Calculated properties

Task: estimate the r2SCAN+rVV10 result for SCl2 (Aea2, no. 41).
Answer: magnetic moment 0.00 Bohr magnetons per atom

Q: What does vdW-DF3-opt2 give for Ga9As7S2Cl2 (Pmn21, no. 31)?
A: The magnetic moment is 0.00 Bohr magnetons per atom.

Q: What does DFT-r2SCAN give for PtGeP (P21/c, no. 14)?
A: The magnetic moment is 0.00 Bohr magnetons per atom.

Task: estimate the r2SCAN+rVV10 result for RbPbBr3 (R-3, no. 148).
Answer: magnetic moment 0.00 Bohr magnetons per atom

Q: What does DFT-PBEsol give for PtInTe (F-43m, no. 216)?
A: The magnetic moment is 0.00 Bohr magnetons per atom.

Q: What does DFT (LDA) give for Pb2TeSe (R-3m, no. 166)?
A: The magnetic moment is 0.00 Bohr magnetons per atom.

Task: estimate the DFT-PBE result for Y2MgZn2 (Cmmm, no. 65).
Answer: magnetic moment 0.00 Bohr magnetons per atom

Task: estimate the r2SCAN+rVV10 result for PbReO4Cl (Cm, no. 8).
Answer: magnetic moment 0.00 Bohr magnetons per atom